{"compound": "NiZrF₆", "space_group": "Fm-3m", "system": "biaxial ε_∥ = -1.5%, (001) plane", "method": "DFT (PBEsol)", "computed bandgap [eV]": 1.40}
{"compound": "Ba₂CaV₂O₈", "space_group": "R-3m", "method": "HSE06 hybrid DFT", "computed bandgap [eV]": 5.49}
{"compound": "ordered Sn₀.₇₅Ge₀.₂₅Te", "space_group": "Pm", "method": "HSE06 hybrid DFT", "computed bandgap [eV]": 0.50}
{"compound": "Mn₂NiGe", "space_group": "P4/mmm", "method": "HSE06 hybrid DFT", "computed bandgap [eV]": 0.00}
{"compound": "InGaPBi", "space_group": "P3m1", "method": "AM05", "computed bandgap [eV]": 0.00}
{"compound": "chalcopyrite CuInSe₂", "system": "biaxial ε_∥ = +0.8%, (110) plane", "method": "r2SCAN0", "computed bandgap [eV]": 1.71, "expt.": "unstrained CuInSe2 (chalcopyrite, I-42d): band gap 1.01 eV (300 K)"}
{"compound": "Fr₂NaGaF₆", "space_group": "Fm-3m", "system": "cell parameters taken from Fr₂NaInF₆", "method": "HSE06 hybrid DFT", "computed bandgap [eV]": 7.46}
{"compound": "ZnCd₂HgSe₄", "space_group": "Pmm2", "method": "HSE12s", "computed bandgap [eV]": 1.23}